r2SCAN predicts that Zr_Ga in zinc-blende GaAs (charge +1, atom: As with 4 Ga at 2.45 to 2.46 Å, 4.7 Å from the defect) has a QTAIM atomic charge of As in the ground state of -0.66 e and a Bader charge difference Δq of As (defective minus pristine crystal) of 0.01 e.